| crystal | symmetry | case | method | remark | result |
|---|---|---|---|---|---|
| amorphous In-Ga oxide (In:Ga = 3:1) | - | O atom (bonded to 2 In and 1 Ga; 2.66 Å from the defect) at an O vacancy holding one H (charge +1; as H on metal; the missing O was bonded to 2 In and 2 Ga; nearest metals Ga at 2.0 Å, In at 2.1 Å, Ga at 2.3 Å, In at 2.7 Å and Ga at 3.3 Å) | r2SCAN | not checked against measurements; a learned potential made the glass; without the cell's charged background, about 0.2 eV higher per unit of positive charge; with the core hole its sign may differ | O 1s XPS binding energy shift (initial-state approximation) referenced to the mean of all O sites in the defect-free film 0.01 eV; initial-state O 1s core-level binding energy shift relative to the same atom in the defect-free structure 0.17 eV |
| the aqueous cleavage of the Si-N bond of Si(NH2)2-NH in the ring Si(NH2)2NH(SiH2NH) (a cluster model of silicon nitride) by HF2⁻ | - | 3 further explicit waters, etchant at 1 mol/L, associative path | B3LYP-D4/C-PCM | this method missed its lab check; ωB97M-V's Si-N barriers are far below those from measured etch rates | Gibbs free energy increase at 25 °C between the two points that define the ωB97M-V barrier 39.6 kJ/mol |
| free pair of neutral carbon and sulfur atoms | - | lowest-energy electronic solution found, classical scattering integral over the repulsive part of the pair potential, S impact on C at rest, energy as E_lab | scalar-relativistic r²SCAN | not checked against measurements; the basis may hold a barely bound electron too tightly | nuclear stopping cross-section S_n(E) at E = 11008 eV 668 eV Å² |
| gas-phase reaction Pb(OMe)2 → PbH(OMe) + HCHO | - | - | PBE0-D3(BJ)//ωB97M-V | not checked against measurements; the saddle lies below the separated products | one-step enthalpy of the transition state relative to the reactants at 298 K 121.9 kJ/mol |
| amorphous In-Ga-Zn oxide (In:Ga:Zn = 2:2:1) | - | O atom (bonded to 3 In and 1 Ga; 2.76 Å from the defect) at interstitial H (charge +1; as a hydroxyl; nearest metals Ga at 2.4 Å, Ga at 2.4 Å, In at 2.9 Å, In at 3.1 Å and Ga at 3.1 Å) | LAK on r²SCAN geometries | such values missed their lab check; a learned potential made the glass | ¹⁷O quadrupolar coupling constant C_Q 2.58 MHz |
| dissociation step *CHCHO → *HCO + *CH on the (0001) facet of Co | - | - | rev-vdW-DF2 | not checked against measurements | ΔE_r (each adsorbed species calculated separately) 0.24 eV |
| [Ba(OH)(H₂O)₇]+ in water | - | distorted dodecahedral, singlet | ωB97M-V/SMD//B3LYP-D4 with no outer waters | - | q_IAO(Ba) 1.84 e; mean IAO charge of the aqua ligands 0.00 e; sum of IAO atomic charges over the OH ligand -0.83 e; most positive IAO partial charge among the hydrogen atoms 0.423 e |
| CH3CH2CH2CH adsorbed on Si-terminated C54-TiSi2(111) | - | - | optB88-vdW//rev-vdW-DF2 | the same calculation in rev-vdW-DF2 missed its lab check | E_f (vs. CH₄(g), H₂(g)) 2.58 eV |
| reaction Rh(acac)3* + O* → Rh(CH3C(O)CHC(CH2)O)(acac)2* + OH* on Rh(111) precovered with 5.1 O per nm² | - | 1.57 nm² cell, acac: acetylacetonate | harmonic transition-state theory on r²SCAN+rVV10//rev-vdW-DF2 | the same calculation in rev-vdW-DF2 missed its lab check on clean surfaces' barriers; the slab's lower magnetic state isn't used; may be too fast, as any rise to the separated fragments isn't counted | 200 °C forward rate constant per site at unit coverages, log10(k/s⁻¹) 0.2; 300 °C forward rate constant per site at unit coverages, log10(k/s⁻¹) 2.6; 400 °C forward rate constant per site at unit coverages, log10(k/s⁻¹) 4.2 |
| Fe-doped tetragonal (P42/nmc) ZrO₂ with Fe on 6.25% of cation sites and compensating vacancies on 1.56% of O sites | - | unstressed, disorder represented by a single Zr₃₀Fe₂O₆₃ quasirandom cell | PBEsol | not checked against measurements | theoretical VBM–CBM gap (counting any defect levels) 1.17 eV |
| silicon nitride | - | lattice Si atom given an initial recoil energy, β-Si₃N₄ structure, PKA coordinated by 4 N, 182-atom supercell, 0 K, recoil direction [-0.9 -0.1 1 -0.09], 56° from the direction to a bonded neighbor, impact parameter 1.3 Å with the N atom 3.0 Å ahead, single trajectory at a PKA energy of 81 eV | HSE06 on r²SCAN geometries | not checked against measurements | highest potential energy of any trajectory frame, referenced to the ideal crystal 56.39 eV |
| IGZO | P2/m | Au_{Ga}, cation-ordered cell, minimum-energy defect configuration for every charge state | HSE06 | not checked against measurements | relaxation volume ΔV_rel of the -1 charge state, Fermi energy at the valence band edge 10.3 Å^3; relaxation volume at charge -1, Fermi level at the bottom of the conduction band 6.6 Å^3 |